First-principles data

PET-MAD-S 1.6 (machine-learned potential) predicts that In4HgSeTe2 (P2/m) (at 1 GPa) (remark: without LO-TO splitting) has a top zone-centre optical mode of 126 cm^-1.

DFT (PBEsol) predicts that SnGa2ZnN4 (I-4) (remark: without LO-TO splitting) has a top zone-centre optical mode of 651 cm^-1.